Compound & Functional & Remark & Mass density ρ_m [g/cc] & Young's modulus E [GPa] & Mean coordination of the cations & avg. bond length [Å] & Formation energy per atom (E_form) [eV per atom] \\
\hline
melt-quenched amorphous Ga2O3-SnO2 (37 mol% Ga2O3, balance SnO2) & r2SCAN+rVV10 & a learned potential made the glass & 6.001 & 126 & 5.25 & 1.986 & -1.86 \\